crystal, space group, case, functional, remark, result
Sc3CoC4, Immm, uniaxially strained by -1% along [100], DFT-LDA, -, density of states N(E) averaged over approximately EF ± 0.2 eV 0.387 states/eV per atom; ΔE vs. the undeformed cell 0.917 meV atom⁻¹; σ_uniaxial (tensile > 0) -2.695 GPa
ordered YRuGe0.5Si0.5, Pmn21, uniaxially strained by +1% along [100], PET-OMat-S (machine-learned potential), -, cell volume per atom 18.5 Å³ per atom
BiSbSeTe2, -, "free-standing 2D crystal, +2% in-plane biaxial strain", rVV10, doubtful, VBM depth below vacuum 5.55 eV
Sn4PtSe10, P-3m1, -, rev-vdW-DF2, -, unit cell dimension a 3.854 Å; length of lattice vector c 29.05 Å; ρ_calc 6.485 g cm⁻³; avg. NN distance rNN 2.706 Å